WMoSe4, sheet, +3.6% uniaxial strain in its plane, at right angles to a shortest lattice vector, other dimensions held; DFT (PBE); electron affinity χ: 3.77 eV
lead(II) selenite, atomically thin sheet; DFT (PBEsol); electron affinity χ: 2.25 eV
In2TeSe, sheet, +1% biaxial strain in its plane; DFT (PBEsol); electron affinity χ: 3.83 eV
Bi2SSeTe, sheet; HSE03 (remark: doubtful); electron affinity χ: 4.55 eV